Calculated properties

r2SCAN+D3 gives cubic SrCl₂ an elastic constant C33 of 76.7 GPa, an elastic constant C44 of 10.4 GPa and an elastic constant C66 of 10.4 GPa. Experimentally, SrCl2 (Fm-3m) has a C44 of 9.72 GPa.